Computed values

ordered MgSe0.75Te0.25(010) surface (Cm, No. 8), film thickness 10.8 Å / LDA (remark: doubtful: it includes the strain energy of another functional's geometry) / surface formation energy 0.51 J m⁻²
Li4Ga2AlInO8 (C2) / SevenNet-l3i5 (machine-learned potential) / bulk modulus B 77 GPa
ordered W0.5Mo0.5Se2, 2D form / vdW-DF-cx / ionisation energy 5.50 eV
TiGeO4 (Cmmm), (100) surface, 12.8 Å film / r²SCAN+rVV10 / electron affinity χ 5.95 eV
SnO (Pmn2_1, No. 31) / r²SCAN+D3(BJ) / theoretical electronic band gap 1.67 eV [observed: SnO (P4/nmm): band gap = 0.7 eV]
TiMo3N4 (P-6m2, No. 187) / r²SCAN (remark: doubtful: it includes the strain energy of another functional's geometry) / E_form -0.80 eV/atom
Na3OCl (Pm-3m, No. 221), Se_{Cl}, 1 of 8 replaced / PW91 (remark: doubtful: it includes the strain energy of another functional's geometry) / substitutional energy 2.29 eV
ordered Mg0.5Zn0.5O (P3m1, No. 156), neutral O_{i}, 36-atom host supercell, chemical potentials taken from the elemental phases / PBE+rVV10L (remark: doubtful: it includes the strain energy of another functional's geometry) / formation energy 1.79 eV
RbMgBO3 (P6_3/mmc, No. 194), Zn at the B position, 1 in 6 / r²SCAN / substitutional energy 5.00 eV
CaHfS3 (R32, No. 155) / GGA-PBE / E_form -1.72 eV/atom
ordered GaSe0.25S0.75 (Cm, No. 8) / r²SCAN+D3(BJ) / average interlayer spacing 7.811 Å
FeNiB2(010) surface (Amm2, No. 38), film thickness 7.1 Å / GGA-PBEsol / magnetic moment per atom 0.28 μB/atom